formula; system; theory; greatest distance moved by a host atom under the combined influence of the cell's F atoms [Å]; energy needed to deform the host lattice to accommodate all F atoms in the cell [eV]
saddle-point configuration for an inward F hop at the Sc-terminated ScSi(010) surface; axes c < a < b, the most weakly bound atom of an adsorbed layer of 5.2 F atoms/nm² (3 per cell), with the others left on the surface, between its most stable site up to 2.15 Å deep and that 2.15 to 4.3 Å deep; rev-vdW-DF2; 1.23; 2.64